Simulation summary

DFT (r2SCAN) gives MoNb3Ta2W6 [Immm] a mean separation ⟨d⟩ between tantalum and its 8 closest neighbors of 2.787 Å.
DFT (r2SCAN) gives PdTa3V2 [Cmmm] a mean separation ⟨d⟩ between tantalum and its 8 closest neighbors of 2.747 Å.
DFT (r2SCAN) predicts that Nb3ScTa5 [Imm2] has a mean separation ⟨d⟩ between tantalum and its 8 closest neighbors of 2.882 Å.